crystal & space group & functional & CBM effective mass [m0] \\
\hline
C$_2$H$_4$N$_2$O$_2$ & P2$_1$/c, No. 14 & r2SCAN+rVV10 & 2.30 \\